LiYF4 (I41/a) (at 300 K) was studied in r2SCAN meta-GGA, where its ω at 50% κ$_{ph}$ accumulation (100 nm grains) equals 76 1/cm and its ω at 90% κ$_{ph}$ accumulation (100 nm grains) equals 268 1/cm.

Within r2SCAN meta-GGA, CaScAlSiO$_6$ (C2) (at 300 K) is found to have an ω at 50% κ$_{ph}$ accumulation (100 nm grains) of 107 1/cm and an ω at 90% κ$_{ph}$ accumulation (100 nm grains) of 277 1/cm.

scandium(III) selenide (P2$_1$/m) (at 600 K) was studied in r2SCAN+rVV10, where its ω at 50% κ$_{ph}$ accumulation (100 nm grains) equals 55 1/cm and its ω at 90% κ$_{ph}$ accumulation (100 nm grains) equals 145 1/cm.

YInTeO6 (P-31c) (at 300 K) was studied in r2SCAN meta-GGA, where its ω at 50% κ$_{ph}$ accumulation (100 nm grains) equals 82 1/cm and its ω at 90% κ$_{ph}$ accumulation (100 nm grains) equals 204 1/cm.